- α-cristobalite SiO2(101) with 4.9 single silanols per nm², reaction O-H* + Mn(MeCp)(CO)3 → O-Mn(CO)3* + MeCpH (first ligand exchange), 1.63 nm² cell: ωB97M-V//r²SCAN+rVV10 (remark: not checked against measurements) adsorption energy before reaction (negative if bound) -0.78 eV, reaction energy (from the separated reactants to the separated products) 1.66 eV, reaction energy (from the separated reactants to the adsorbed products, before desorption) 0.91 eV, desorption energy of the gaseous product 0.75 eV